Computed values

With r²SCAN, we obtain for a hydrogen interstitial defect (Hᵢ) in cubic niobium bismuth telluride Nb₆BiTe (space group Pm-3) a H-induced change in net cell magnetic moment (one atom added) of 0.00 Bohr magnetons.